Calculated properties

post-perovskite magnesium metagermanate, Sn substitutional on Mg, substituted fraction x = 1/6 | BLYP (remark: doubtful: it includes the strain energy of another functional's geometry) | substitutional energy 5.18 eV